First-principles data

HISS predicts that the (110) surface of BaScAuS3 [Cmcm] (3.8 Å film) has an ionization potential of 5.8 eV. HISS predicts that a freestanding sheet of WMoSSe<sub>3</sub> [No. 10] (thickness 1 layer) (remark: doubtful) has an ionization potential of 5.7 eV.